Computed values

Compound  Space group  Theory  Result
Cs2RbPu3F12  R-3m  r2SCAN+U  NN Pu–F separation 2.22 Å; NN Cs–F separation 2.87 Å; NN Rb–F separation 3.07 Å
ErPaV2O8  I-4  DFT-r2SCAN  NN V–O separation 1.80 Å; NN Pa–O separation 2.25 Å; NN Er–O separation 2.29 Å
tetragonal AlPS4  I-4, tetragonal  DFT-r2SCAN  NN P–S separation 2.05 Å; NN Al–S separation 2.27 Å
monoclinic cesium iron chloride CsFe2Cl8  C2/m, monoclinic  r2SCAN+U+rVV10  NN Fe–Cl separation 2.17 Å; NN Cs–Cl separation 3.50 Å
trigonal RbErGeBr6  P312, trigonal  r2SCAN+rVV10  NN Er–Br separation 2.76 Å; NN Ge–Br separation 2.80 Å; NN Rb–Br separation 3.36 Å
Pd8SnSb2  C2/m  DFT-r2SCAN  NN Pd–Sb separation 2.63 Å; NN Pd–Sn separation 2.73 Å
SrRu2Sn3  Cmcm  DFT-r2SCAN  NN Ru–Sn separation 2.64 Å; NN Sr–Sn separation 3.22 Å
triclinic C24H12B2N4S4  P-1, triclinic  r2SCAN+rVV10  NN C–H separation 1.08 Å; NN C–N separation 1.16 Å; dNN(C–C) 1.35 Å; dNN(B–B) 1.67 Å; NN C–S separation 1.75 Å